AcCsSeTe in R3m, no. 160; r²SCAN+D4 (remark: without LO-TO splitting); highest Γ-point phonon frequency 133 cm⁻¹
MoTa2V3 in R-3m, no. 166; HSE06 (remark: without LO-TO splitting); highest Γ-point phonon frequency 395 cm⁻¹